Calculated properties

The (100) surface of Mn6AlGe [P4/mmm] was studied in r2SCAN, where its surface energy equals 1.69 J/m².
Within G0W0 with the Bethe-Salpeter equation (from r2SCAN), S2I2O11 [P21/c] is found to have a calculated optical gap by G0W0 and the Bethe-Salpeter equation of 3.92 eV, an energy of the lowest direct exciton by G0W0 and the Bethe-Salpeter equation of 3.93 eV and a calculated binding energy of the exciton that the optical gap counts of 1.45 eV.
Within r2SCAN, an intermetallic ScIrAl₅(102) slab [P4/mmm, tetragonal] is found to have a work function of 4.30 eV.
vanadium iron silicide (V₂FeSi) [Ama2, orthorhombic] was studied in r2SCAN, where its largest atomic moment equals 1.73 μB, its magnetisation equals 0.00 T, its size of the spin polarisation at Fermi level equals 0.00 % and its lead of parallel spins over the best other order equals -20 meV per magnetic atom.